DFT results

Calculations on a (010)-oriented RaS2 surface [C2/c] (4.8 Å thick film) with r2SCAN meta-GGA yield an electron affinity of 2.91 eV.
With optPBE-vdW, we obtain for AuHTe [P-1] a density of states N(E) averaged over approximately EF ± 0.4 eV of 0.137 states/eV per atom.
Calculations on Ge substituting for N (5-fold site) in CsLi2H6N3 [Cmcm] (1 in 12) with r2SCAN meta-GGA (remark: doubtful: two programs disagree under PBEsol) yield a highest spin moment of any atom of 0.337 μ_B.
Calculations on B4FeHf [Cmmm] with WC yield a density of states N(E) averaged over approximately EF ± 0.4 eV of 0.340 states/eV per atom.
With HSE12, we obtain for EuCo2Si2 [I4/mmm] a volume per atom of 15.7 Å³/atom.
With r2SCAN meta-GGA, we obtain for Ga substituting for Zn in Zn2HfO4 [C2/m] (1 in 10) an a of 11.14 Å, a unit cell dimension b of 3.250 Å, a c-axis length of 5.213 Å, an average nearest-neighbor distance at the 4-coordinate dopant site of 1.884 Å and an atomic volume change ΔΩ/Ω0 of 1.093 %.
With vdW-DF2, we obtain for a (010)-oriented ClF2GeK surface [P2_1/m] (11.7 Å thick film) (remark: doubtful: it includes the strain energy of another functional's geometry) an E_surf of 0.19 J/m2.
Calculations on a (100)-oriented Al3Ga2InP6 surface [C2] (11.7 Å thick film) with N12-SX yield a calculated electronic band gap of 1.98 eV.
Calculations on the (11-20) surface of GaBNP [P3m1] (9.5 Å film) with HSE06 hybrid DFT yield a mean nearest-neighbour (NN) spacing of 1.719 Å, a height difference between the highest and lowest nuclei in the film of 8.436 Å and a min. internuclear distance of 1.396 Å.
With HISS, we obtain for a (001)-oriented Ag6Au5Ga surface [Immm] (6.0 Å thick film) a calculated electronic band gap of 0.00 eV.
With HSE06 hybrid DFT, we obtain for GeI4KRb [Cmcm] a mean separation ⟨d⟩ between potassium and its 9 closest neighbors of 3.969 Å.
Calculations on Ag5Cu3 [C2/m] with MEAM (force field) yield a volume per atom of 14.8 Å³/atom.
Calculations on Ba2ZrMnO6 [Fm-3m] with r2SCAN meta-GGA (remark: not the ground state) yield an enthalpy of formation of -3.09 eV atom⁻¹.
Calculations on a (100)-oriented BaNOY surface [Pca2_1] (3.6 Å thick film) with GGA-PBEsol yield an E_surf of 0.78 J/m2.
Calculations on bromine at the sulfur position in 1T-vanadium disulfide (1 of 18 replaced) with PBEsol+DMFT yield a largest lasting magnetic moment of any d shell in the paramagnetic regime of 0.538 μ_B and an instantaneous d-shell moment (maximum over sites) of 1.882 μ_B.
Calculations on MoNb14Ta [P4/mmm] with r2SCAN+SOC yield a density of states N(E) averaged over approximately EF ± 0.4 eV of 1.309 states/eV per atom.